Calculated properties

In experiments on WO3 (monoclinic, P21/c), the density is 7.2 g/cm³. According to r2SCAN+U, pyrochlore tungsten trioxide has a density of 5.72 g/cm³ and an energy above competing phases of 46 meV/atom.
Experiment gives BiAsO4 (I41/a) a density of 7.64 g/cm³ (tetrarooseveltite, scheelite type, from X-ray cell). At the r²SCAN level, tetrarooseveltite (bismuth arsenate) shows a density of 7.61 g/cm³, an energy above competing phases of -136 meV/atom and a cohesive energy of 4.18 eV/atom.
According to r²SCAN, Li2Sc2Hf2N5 [P-3m1] has a density of 6.31 g/cm³, an energy above competing phases of 28 meV/atom, a cohesive energy of 6.12 eV/atom and a states at Fermi level of 0.11 per eV per atom.
According to r²SCAN, tetragonal Co2MnFeS4 [I-4, tetragonal] has a density of 3.92 g/cm³, an energy above competing phases of 26 meV/atom and a cohesive energy of 4.29 eV/atom.